Computed values

a Zn₄MgS₃Te₂(112̄0) slab in R3m, #160 (6.0 Å thick film) was studied in PBEsol, where its ionization potential (IP) equals 5.7 eV.
Ba_Hf (12-fold site) in Hf₅Te₄ in I4/m, #87 (substitution level 1/15) was studied in r²SCAN, where its DOS within ~0.4 eV of E_F equals 0.574 states/eV per atom.
Na3Sr3P2Sb in P31m was studied in rSCAN, where its calculated largest E_g near the Fermi energy equals 1.317 eV and its calculated E_LUMO − E_HOMO equals 1.317 eV.
Hf_Ga in chalcopyrite GaCuSe₂ in I4̄2d, #122 (Hf doping level: 25%) was studied in TASK, where its total magnetic moment per cell equals 0.959 Bohr magnetons and its maximum site-projected spin moment equals 0.573 Bohr magnetons.
a MoV₆(112̄0) slab in R3̄, #148 (16.7 Å thick film) was studied in MACE-MPA-0 (machine-learned potential), where its specific surface energy equals 2.9 J/m2.
Within WC, In3PSb2 in Cm is found to have a calculated E_gap of 0.0 eV.
a CrThS₃(001) slab in Pnma, #62 (11.7 Å thick film) was studied in TM (remark: not the ground state), where its maximum site-projected spin moment equals 3.268 Bohr magnetons.
Ta_Zr in zircon-type ZrSiO₄ (substitution level 1/8) was studied in PBEsol, where its total magnetic moment per cell equals 1 Bohr magnetons and its maximum site-projected spin moment equals 0.496 Bohr magnetons.
V_Sb⁰ in PdLi₂Sb in F4̄3m, #216 (calculated in a cell of 32 atoms) was studied in r²SCAN, where its average nearest-neighbor outward relaxation at the defect site equals -0.189 Å and its largest host-atom relaxation distance equals 0.558 Å.
an AlIn₄P₄Sb(112̄0) slab in Cm, #8 (6.3 Å thick film) was studied in HLE17, where its E_vac − E_CBM equals 5.1 eV.
Within HSE06, a (101) film of TiAg (about 14 Å thick) is found to have a calculated E_gap of 0.0 eV.
Hf substituting for Sr (site 2 of 2) in Sr3TaAl2O9 in P-3m1 (1 in 9) was studied in r²SCAN (remark: doubtful: the result may have an error that comes from the set-up or the analysis), where its average of the 12 shortest interatomic distances from the doping site equals 2.597 Å.